Simulation summary

Calculations on K8SnSi3O12 (Pm) with SevenNet-0+D3(BJ) (machine-learned potential) (remark: doubtful: the cell and its end members may not have kept one structure) yield an energy of mixing from K2SnO3 and K2SiO3 in the Pnma structure of 37.50 meV/atom. With DFT (PBEsol), we obtain for K8Sn3SiO12 (Pm) (remark: doubtful: the cell and its end members may not have kept one structure) an energy of mixing from K2SnO3 and K2SiO3 in the Pnma structure of 25.74 meV/atom.